Calculated properties

Q: What does RPBE//rev-vdW-DF2 give for the reaction Ru(CH2CHCH2)2(cod)* → Ru(CH2CHCH2)(CH2CCH2)(cod)* + H* on Ru(0001) precovered with 7.5 CO per nm² (1.59 nm² cell, cod: 1,5-cyclooctadiene) (remark: the clean surface's value is doubtful; it binds differently on the clean surface)?
A: The TS energy shift, covered minus clean surface, gas-referenced is 0.50 eV.